Task: estimate the PBEsol ΔSCF on r2SCAN+rVV10 geometries result for a surface O atom (bonded to 3 Zr; 0.9 Å below the surface's top heavy atom; one of 6 alike) of bare ($\bar{1}$11) surface of monoclinic ZrO$_{2}$ (remark: its lab check passed, but had no case like this).
Answer: O 1s binding energy (referenced to the vacuum level, calibrated to one measured line) 534.93 eV and binding energy offset of the oxygen 1s photoemission peak from the substrate's own peak -0.41 eV

Task: estimate the HSE06 on r2SCAN+rVV10 geometries result for a substrate-free HfO$_{2}$ film with a thickness of 6 cation layers, cut parallel to the (001) plane of the polar Pca21 crystal (polar axis c, with 2 × (O added as a peroxide) on each face per 26 Å² cell, faces named by its polarization as cut) (remark: not checked against measurements; the film left that phase as it relaxed, and what it became depends on the search; the k-mesh can miss a band edge).
Answer: ionization potential of the positively poled surface 8.59 eV, ionization energy of the negative polar surface 8.59 eV, electron affinity of the positive polar surface 3.91 eV, electron affinity χ of the negatively poled surface 3.90 eV and calculated E$_{g}$ (counting any surface states) 4.69 eV

Q: What does PBEsol give for cleavage along a (0001) plane doped with Sn at Co sites in cobalt metal (P6$_{3}$/mmc) (Γ_Sn = 4.78 nm⁻² (1 per 4 primitive 2D cells), cell charge q = 0, cleaved between atomic planes spaced by 1.98 Å)?
A: The unrelaxed separation energy at an opening displacement of 2.2 Å is 3.845 J m⁻² and the energy per unit area to pull the two halves far apart without relaxation is 4.105 J m⁻².

Q: What does rev-vdW-DF2 with HSE06 band edges give for molybdenum substituting for aluminum (MoAl) in ordered Ga$_{0.25}$Al$_{0.75}$P (P$\bar{4}$3m) (ordered structure, atoms exchanged with the bulk elements) (remark: not checked against measurements)?
A: The formation energy ΔE$_{f}$ with the Fermi level at the center of the bandgap is 3.17 eV and the favored charge state for the Fermi level at the gap center is 1 e.